DFT results

[MACE-MPA-0 (machine-learned potential)] C15 YIr₂ in Fd3̄m, no. 227, (001) in-plane biaxial strain of -1.5%, no out-of-plane cell relaxation: strain energy Es = 11.83 meV/atom, mean in-plane stress σ∥ (positive = tensile) = -7.241 GPa
[r²SCAN] BaSrHfTiO6 in Pmmm, +2% biaxial strain in the (100) plane, other dimensions held: strain energy Es = 13.68 meV/atom, mean in-plane stress σ∥ (positive = tensile) = 7.812 GPa
[SevenNet-0 (machine-learned potential)] MgZnO2 in Cm, +1% biaxial strain in the (010) plane, other dimensions held: strain energy Es = 2.067 meV/atom, mean in-plane stress σ∥ (positive = tensile) = 2.626 GPa
[PBE] Ni4SiGe3 in Pm, +2% biaxial strain in the (001) plane (remark: doubtful): strain energy Es = 7.706 meV/atom
[Stillinger-Weber (force field)] Zn₃SSe₂ in Cmc2₁, no. 36, (100) in-plane biaxial strain of -4.5%, no out-of-plane cell relaxation: strain energy Es = 58.22 meV/atom, mean in-plane stress σ∥ (positive = tensile) = -11.09 GPa
[LDA] In₂GaSe₃ in C2/m, no. 12, -3% (001) biaxial strain: strain energy Es = 9.185 meV/atom, mean in-plane stress σ∥ (positive = tensile) = -1.953 GPa
[PBE] alpha-quartz SiO2 in P3221, -3% biaxial strain in the (0001) plane, other dimensions held: strain energy Es = 7.572 meV/atom, mean in-plane stress σ∥ (positive = tensile) = -2.759 GPa
[PET-OMAD-S (machine-learned potential)] InGaPSb in Pm, -2.25% uniaxial strain along [100], other dimensions held: strain energy Es = 3.368 meV/atom, uniaxial tensile stress (negative in compression) = -1.812 GPa